MnAg3F7 [Cm, #8]
functional: PBEsol+DMFT
calculated VBM–CBM gap: 2.1 eV

TiHfTe4 [P2/m, #10]
functional: HSE06+D3(BJ)
density of states within about 0.4 eV of the Fermi energy: 0.261 states/eV per atom

RhIrW2, (110) film, about 8 Å thick, with Co for the outermost Rh
functional: r²SCAN
remark: doubtful: the cell isn't fully relaxed
density of states within about 0.2 eV of the Fermi energy: 0.731 states/eV per atom
spin polarization ratio near the Fermi energy: 5.17 %
highest spin magnetic moment among all atomic sites: 1.731 μB

SrCaRh2Ge2 [P4mm]
functional: vdW-DF3-opt1
ΔHf: -0.8 eV per atom

2H-NbSe2 [P63/mmc], Zr substituting for Nb, 1 in 8
functional: optB88-vdW
remark: doubtful: the cells may differ in a second way, such as a distortion that only some of them made, so their differences needn't come from the stated change
density of states within about 0.4 eV of the Fermi energy: 0.666 states/eV per atom

LaMg2As2 [P-3m1, #164]
functional: r²SCAN
lattice constant a: 4.375 Å
lattice parameter c: 7.274 Å
density: 4.646 g/cm3
average nearest-neighbor distance ⟨dNN⟩: 2.744 Å
minimum distance between any two atoms: 2.640 Å

Sn3NiPd2La3 [P31m, #157], point defect Sb_Sn, 1 in 9
functional: r²SCAN
ΔE_sub: -0.1 eV

FeVMg6O8 [P4/mmm, #123], neutral antisite vanadium on the Mg sublattice (site 1 of 3), 32-atom cell
functional: optB86b-vdW
density of states within about 0.4 eV of the Fermi energy: 0.367 states/eV per atom
spin polarization ratio near the Fermi energy: 10.00 %
net spin magnetization integrated over the cell: 15.36 μB
highest spin magnetic moment among all atomic sites: 3.292 μB

Na3TeH [P63/mmc, #194], point defect S_Te, 1 in 6
functional: PBEsol
ΔE_sub: 0.1 eV

Rh2FeTi3 [P4/mmm, #123], (101) surface, 11.2 Å film
functional: OFR2
remark: doubtful: it includes the strain energy of another functional's geometry
surface energy σ: 2.5 J/m2

Ni7PtGe5Si3 [Pm, #6], point defect Cu_Ni (site 2 of 7), 1 in 14
functional: PBEsol
density of states within about 0.4 eV of the Fermi energy: 0.313 states/eV per atom

TaTlFr2O4 [Imm2, #44]
functional: HSE06
calculated largest energy gap near the Fermi level: 4.700 eV
calculated electronic gap between occupied and empty levels: 4.700 eV

Sn3Pd4SrBa2 [P-4m2, #115], neutral point defect Pd_Sn (4-fold site), 30-atom cell
functional: r²SCAN
density of states within about 0.4 eV of the Fermi energy: 0.532 states/eV per atom

InSbCl6 [P312, #149], neutral point defect V_Cl, 24-atom cell, from the pure elements
functional: PBEsol+D3(BJ)
remark: doubtful: it includes the strain energy of another functional's geometry
energy of formation: 2.8 eV

InRu3Sc2 [Cmmm, #65]
functional: LDA (VWN)
calculated VBM–CBM gap: 0.0 eV

CdGePAs [Cc, #9]
functional: PBEsol
V/N: 23 A^3/atom